Calculated properties

r2SCAN+rVV10 predicts that the etch step (*N)2(*NH)SiH + HCl(g) → (*N)(*NH)SiHCl + *NH (HCl breaking the Si-N back bond (to *N)) on Si-H/NH-terminated β-Si3N4(0001) at 6.0 and 6.0 nm⁻² respectively (1.50 nm² cell) has a Si-Cl distance at the transition state (a bond that the reaction forms) of 2.22 Å, a N-H distance at the transition state (a bond that the reaction forms) of 1.02 Å, a Cl-H distance at the transition state (a bond that the reaction breaks) of 3.77 Å and a Si-N distance at the transition state (a bond that the reaction breaks) of 2.50 Å.
r2SCAN+rVV10 gives the reaction SiCl3* → SiCl2* + Cl* (further dissociation; following Si2Cl6 → SiCl3* + SiCl3*; the grafted Si is bonded to no atom of the surface; SiCl3 = trichlorosilyl) on pristine TiN(100) surface (1.16 nm² cell) (remark: its electronic state is in doubt) a Si-Cl distance at the transition state (a bond that the reaction breaks) of 3.07 Å and a lower bound on the transition state's imaginary frequency of 76 cm-1.